CaAl2Se4 (Cccm) by DFT-HSE06 -> computed smallest valence-to-conduction band separation at the same k-point 4.06 eV
BiScO3 (R-3) by DFT-r2SCAN -> modulus of rigidity (G) 48 GPa, Young's modulus (Y) 126 GPa
ZnCrTe2(100) surface (I-42d) by DFT-r2SCAN -> vacuum work function 4.96 eV
wurtz-stannite Cu2CdSiS4 by DFT-HSE06 -> ΔHf -0.66 eV/atom
LuHf7Os8 (Pm-3m) by DFT-r2SCAN -> calculated density 17.77 g/cm3, formation energy ΔEcp relative to the most competing phases -1 meV atom⁻¹, atomization energy per atom 7.84 eV/atom, DOS at the Fermi level 0.15 per eV per atom
PtAl2V2Te7 (P3m1), temperature: 300 by r2SCAN+D4 -> proportion of heat-carrying phonon scattering due to four-phonon interactions in an r2SCAN BTE calculation at room temperature 8.0 %, κ-weighted median phonon MFP (r2SCAN, BTE, 300 K) 78.6 nm
Na3Au5S4(100) surface (Ccce) by DFT-r2SCAN -> VBM depth below vacuum 4.40 eV
Pt2B(111) surface (P4_2/mnm) by DFT-r2SCAN (remark: perhaps lowered by a distortion) -> surface formation energy 1.28 J m-2
ScAg3 (I4/mmm) by r2SCAN, from the Fermi surface -> average Drude plasma frequency 4.64 eV
SrNi2As (R-3m) by DFT-PBEsol -> calculated density 6.36 g/cm3, formation energy ΔEcp relative to the most competing phases 104 meV atom⁻¹, DOS at the Fermi level 0.60 per eV per atom
Hf2(CN2)F6 (Cmmm), start: r²SCAN by G0W0@r2SCAN -> smallest direct quasiparticle gap from G0W0 on top of r2SCAN 6.41 eV, offset of the smallest direct gap above the band gap in G0W0 starting from r2SCAN 0.00 eV
MgNi3O7 (P6_3) by DFT-r2SCAN -> bulk modulus B 118 GPa
ZrAuTl (F-43m) by DFT-HSE06 -> computed smallest valence-to-conduction band separation at the same k-point 0.92 eV
Cs3AsTe3 (P2_1/m) by r2SCAN+rVV10 -> bulk modulus B 12 GPa
Cs4BeBiAs (P21/m), (110) surface by r2SCAN+rVV10 -> surface formation energy 0.21 J m-2
Pb4Sn2SbAsO13 (C2) by DFT-r2SCAN -> modulus of rigidity (G) 73 GPa, Young's modulus (Y) 187 GPa